Calculated properties

formula, case, method, remark, result
amorphous InGaZnO4 generated with a cooling rate of 3 K/ps, "Zn atom (bonded to 4 O at 1.95 to 2.06 Å), sample 5, generated by quenching, no defect introduced", r2SCAN with semicore states, "such values missed their lab check; a learned potential made the glass; the sign means little, as η is near 1", ⁶⁷Zn C_Q 14.6 MHz
a-InZnO (In:Zn = 1:5), "Zn atom (bonded to 4 O; 3.36 Å from the defect) at an O vacancy (charge +2; the missing O was bonded to 4 Zn; nearest metals Zn at 2.0 Å, Zn at 2.4 Å, Zn at 2.4 Å, Zn at 2.5 Å and Zn at 3.2 Å)", r2SCAN, such values missed their lab check; a learned potential made the glass; includes a lasting rearrangement of the glass, ⁶⁷Zn C_Q 25.4 MHz; quadrupolar asymmetry 0.21